Calculated properties

## Ba<sub>2</sub>LaCu<sub>2</sub>CoO<sub>7</sub> (No. 47)
HSE06 results
highest Co on-site moment magnitude within atom-centered spheres: 1.72 μ_B
highest Cu on-site moment magnitude within atom-centered spheres: 0.68 μ_B

## TaSe<sub>2</sub> (No. 166)
r2SCAN+rVV10 results
ε<sub>1</sub> at 633 nm: -0.90
imaginary relative permittivity (2nk) at 633 nm: 4.4

## Y<sub>2</sub>Pd<sub>2</sub>Al<sub>3</sub> (No. 12)
r2SCAN results
ε<sub>1</sub> at 633 nm: -5.4
imaginary relative permittivity (2nk) at 633 nm: 15

## Y3Rh9Sn3B2 (P-62m)
r2SCAN results
g(E<sub>F</sub>): 0.31 per eV per atom